DFT results

(010)-oriented orthorhombic Ti$_2$CN surface (space group Pmmn), film thickness 6.4 Å by SevenNet-0 (machine-learned potential) → E$_{surf}$ 1.62 J/m2
InGa2Al3Te6, Cd substituting for Ga in a sheet, 1 in 6 by r2SCAN (remark: doubtful) → VBM depth below vacuum 5.10 eV
(110)-oriented rock salt MnO surface (space group Fm-3m), film thickness 6.3 Å by PBE (remark: not the ground state) → workfunction 3.44 eV
rhombohedral InAuSe$_2$ (space group R3m) by MACE-MPA-0 (machine-learned potential) (remark: doubtful: it includes the strain energy of another functional's geometry) → E$_{form}$ -0.28 eV atom⁻¹
trigonal Zn$_4$Mg$_2$Se$_3$Te$_3$ (space group P3m1), neutral vacancy on the magnesium sublattice (VMg) (next to 3 Se and 1 Te), supercell size: 36 atoms, reference: pure elements by PBE+D3 (remark: doubtful: it includes the strain energy of another functional's geometry) → defect formation enthalpy ΔH$_f$ 3.99 eV
monoclinic ZrHfS$_2$Se$_2$ (space group Cm), sheet, number of layers: 2 by PBE → VBM depth below vacuum 5.71 eV
(10-10)-oriented GaCr$_2$C MAX phase surface, film thickness 4.9 Å by r2SCAN (remark: doubtful) → workfunction 4.55 eV
corundum-type In2O3 (space group R-3c), (0001) surface, 4.9 Å film by HSE06@PBE → theoretical VBM–CBM gap 2.60 eV [experiment: bulk In2O3 (corundum (α), R-3c): optical gap 3.7 eV]
rhombohedral NbTiCN (space group R3m), neutral carbon antisite on the nitrogen site (CN), supercell size: 28 atoms, reference: pure elements by PBE → defect formation enthalpy ΔH$_f$ 1.23 eV
tetragonal Hg$_2$Cu$_{10}$Sb$_4$S$_{13}$ (space group I-42m), zinc-for-copper substitution (ZnCu) (site 1 of 3), substituted fraction x = 1/10 by PBEsol → substitution energy E$_{sub}$ -0.55 eV
MgHfP2 (space group R-3m) by LDA → electronic density of states near the Fermi level (within about 0.4 eV) 0.196 states/eV per atom
(11-20)-oriented rhombohedral Al$_2$PSb surface (space group R3m), film thickness 8.2 Å by HSE06@PBE → theoretical lowest direct band-gap energy E$_{dir}$ 1.818 eV